formula, space group, system, functional, remark, result
rhombohedral Pd₂PtTe₃Se₃, R3, "freestanding sheet, 2 monolayers", r2SCAN+D3(BJ), doubtful, average DOS within approximately ±0.2 eV of the Fermi level 0.226 states/eV per atom
In5AsP3Sb, P1, -, r2SCAN meta-GGA, -, atomic volume 28.0 A^3/atom
orthorhombic In₃P₂Sb, Cmc2₁, "(110) surface, slab thickness = 4.2 Å", r2SCAN meta-GGA, -, E_surf 0.44 J m-2
tetragonal Th₂NBiO, I4̄m2, -, DFT (PBEsol), -, harmonic average of the effective mass of holes over crystal directions 0.245 m_e; VRH shear modulus G 47.86 GPa; polycrystalline Young's modulus (Hill) 124.0 GPa; single-crystal elastic constant C11 212.5 GPa; single-crystal elastic constant C12 52.85 GPa
orthorhombic RuFeScCP, Cmc2₁, -, r2SCAN meta-GGA, -, crystallographic density D_x 6.412 g/cm³; mean nearest-neighbor separation 2.011 Å; lattice parameter a 3.554 Å; b 10.68 Å; c-axis length 6.679 Å; mean Fe NN distance 1.729 Å
monoclinic Mo₂WSSe₅, Cm, -, DFT-LDA, -, harmonic average of the effective mass of holes over crystal directions 0.916 m_e
2H-TaSe₂, -, "As dopant on a Ta site (As(Ta)), on 1 of 8 sublattice sites", rVV10, -, average DOS within approximately ±0.4 eV of the Fermi level 0.598 states/eV per atom
orthorhombic LuSBr, Pmmn, "neutral H interstitial (Hᵢ), calculated in a cell of 24 atoms", r2SCAN+rVV10, -, net spin magnetisation per cell 1 μB; maximum spin magnetic moment on a single atom 0.394 μB
TiAl3-type Pt₃V, -, "In dopant on a vanadium site (In(V)), on 1 of 9 sublattice sites", r2SCAN meta-GGA, doubtful: two programs disagree under PBEsol, net spin magnetisation per cell 7.353 μB; maximum spin magnetic moment on a single atom 1.399 μB
tetragonal PtFeNb₁₄, P4/mmm, "neutral missing Nb atom (v(Nb)) (site 3 of 5), 32-atom supercell, elemental reference states", DFT (PBEsol), -, energy of formation 2.02 eV
Nb2CrMn, Fm-3m, "(110) surface, 4.3 Å film", r2SCAN meta-GGA, -, vacuum work function 4.40 eV
Co3Pt5, P4/mmm, "(110) surface, 3.8 Å film", HSE06 hybrid DFT, "doubtful: the cells may be in different spin or electronic states, so their differences needn't come from the stated change", net magnetic moment μ 1.16 μB per atom
monoclinic Hg₃MgCa₂O₆, C2/m, -, r2SCAN meta-GGA, -, E_f -1.83 eV per atom
monoclinic HfS₂Br₂, C2/m, -, PET-OMat-S+D3(BJ) (machine-learned potential), -, atomic volume 25.3 A^3/atom
tetragonal Ru₂MoSi, P4/mmm, "(110) surface, slab thickness = 4.0 Å", r2SCAN+SOC, -, E_surf 2.60 J m-2
Be12Nb, I4/mmm, "neutral Nb vacancy, 52-atom cell, Nb-rich", r2SCAN meta-GGA, -, energy of formation 4.15 eV